DFT results

r2SCAN gives Co2IrSn (P3m1) (remark: the magnetic order is undecided) a net magnetization of 1.0 Bohr magnetons per atom. r2SCAN+rVV10 gives GeIn2Se5 (C2221) a net magnetization of 0.0 Bohr magnetons per atom. r2SCAN gives InO3Tl (R-3) a net magnetization of 0.0 Bohr magnetons per atom. r2SCAN predicts that AlBHfO5 (Cc) has a net magnetization of 0.0 Bohr magnetons per atom. r2SCANh predicts that CuO3Os (I4122) has a net magnetization of 0.0 Bohr magnetons per atom. r2SCAN gives silver metaantimonate (P-1) a net magnetization of 0.0 Bohr magnetons per atom. r2SCAN+rVV10 predicts that Ge3S5 (C2221) has a net magnetization of 0.0 Bohr magnetons per atom. r2SCAN gives BaNiTe3 (P21/c) a net magnetization of 0.0 Bohr magnetons per atom. r2SCAN+rVV10 gives TiTeF8 (Pca21) a net magnetization of 0.0 Bohr magnetons per atom. r2SCAN+rVV10 predicts that FIrO3 (P21/c) (remark: the magnetic order is undecided) has a net magnetization of 0.2 Bohr magnetons per atom. HSE06 predicts that Li4MnO4P2 (P-421m) has a net magnetization of 0.0 Bohr magnetons per atom. r2SCAN gives CMnTiV (I4mm) a net magnetization of 0.1 Bohr magnetons per atom. r2SCAN predicts that NSe4SrV3 (P2/m) (remark: the magnetic order is undecided) has a net magnetization of 0.2 Bohr magnetons per atom. r2SCAN predicts that Be3CoNi2 (P63/mmc) has a net magnetization of 0.0 Bohr magnetons per atom. r2SCAN+rVV10 gives FeHfS5Zr (P2/c) a net magnetization of 0.0 Bohr magnetons per atom. r2SCAN+rVV10 gives Hf2O5Sn (P-1) a net magnetization of 0.0 Bohr magnetons per atom. r2SCAN gives Ti7Nb2Mn12AlSn2 (P-3m1) (remark: the magnetic order is undecided) a net magnetization of 0.6 Bohr magnetons per atom. r2SCAN+U predicts that Mo2O5V (Cc) has a net magnetization of 0.2 Bohr magnetons per atom. r2SCAN predicts that Ba3Bi4Zn3 (P63mc) has a net magnetization of 0.0 Bohr magnetons per atom. r2SCAN gives trichromium dicarbide (Pnma) a net magnetization of 0.0 Bohr magnetons per atom. r2SCAN gives GaO6Sb3 (P-1) a net magnetization of 0.0 Bohr magnetons per atom. r2SCAN+U gives As4BaFe6O20 (Pm) a net magnetization of 0.0 Bohr magnetons per atom. r2SCAN+rVV10 gives Fe2HfSe4 (P4122) a net magnetization of 0.0 Bohr magnetons per atom. r2SCAN predicts that Ba2RuO6 (P-1) (remark: the magnetic order is undecided) has a net magnetization of 0.0 Bohr magnetons per atom.